Ge, vanadium in an interstitial position, at the measured lattice, charge +1, spin 2, about Td symmetry, nucleus: V with 10 Ge at 2.57 to 2.87 Å, part of the defect and with the most spin; HSE06 (remark: transition-metal guests' couplings missed their lab check; a mean over unlike nuclei or directions; the orbital term is left out, and may be large); ⁵¹V principal hyperfine parameter A_ii closest to zero: -69.6 MHz; A(⁵¹V) principal value (second largest in magnitude): -69.6 MHz; principal ⁵¹V hyperfine coupling constant of largest magnitude: -69.6 MHz; core-electron contribution to the ⁵¹V Fermi contact coupling: -182 MHz
4H-CSi, P at the C position neighboring vanadium at the Si position, 4H polytype, charge 0, spin 1, on the quasi-cubic site of C and the quasi-cubic site of Si, about C3v symmetry, nucleus: V with 4 C at 1.99 to 2.47 Å and 1 P at 2.28 Å, part of the defect and with the most spin; HSE06 (remark: transition-metal guests' couplings missed their lab check; the orbital term is left out, and may be large); ⁵¹V principal hyperfine parameter A_ii closest to zero: 4.44 MHz; A(⁵¹V) principal value (second largest in magnitude): -119 MHz; principal ⁵¹V hyperfine coupling constant of largest magnitude: -119 MHz; core-electron contribution to the ⁵¹V Fermi contact coupling: -216 MHz
m-O2Zr, vanadium at the Zr position, charge -2, spin 3/2, about C1 symmetry, nucleus: V with 6 O at 2.05 to 2.30 Å, part of the defect and with the most spin; HSE06 (remark: transition-metal guests' couplings missed their lab check; the orbital term is left out, and may be large); ⁵¹V principal hyperfine parameter A_ii closest to zero: -135 MHz; A(⁵¹V) principal value (second largest in magnitude): -147 MHz; principal ⁵¹V hyperfine coupling constant of largest magnitude: -154 MHz; core-electron contribution to the ⁵¹V Fermi contact coupling: -226 MHz